Simulation summary

ordered BeGeAs1.5P0.5 (No. 5), Be vacancy
functional: r2SCAN with HSE06 band edges
(2+/+) defect level above the top of the valence band: 0.23 eV
(2+/+) defect level below the bottom of the conduction band: 1.10 eV
(-/2-) defect level above the top of the valence band: 0.46 eV
(-/2-) defect level below the bottom of the conduction band: 0.86 eV

ZnInGaO4 (Cmcm), Sn on In's site
functional: HSE06 hybrid DFT
(+/0) defect level above the top of the valence band: 2.72 eV
(+/0) defect level below the bottom of the conduction band: 0.02 eV

sapphire (Al2O3), Ge dopant on an Al site next to a C dopant on an Al site
functional: PBE0
remark: C_Al–Ge_Al(-2) has rearranged away from the named sites; the host may rearrange around C_Al–Ge_Al(-2)
(0/2-) defect level above the top of the valence band: 5.67 eV

Y3IrO6 (R-3), F on O's site, site 18f at 0.04 0.21 0.4
functional: r2SCAN with HSE06 band edges
(+/0) defect level above the top of the valence band: 1.85 eV
(+/0) defect level below the bottom of the conduction band: 2.00 eV
(0/-) defect level above the top of the valence band: 1.88 eV
(0/-) defect level below the bottom of the conduction band: 1.97 eV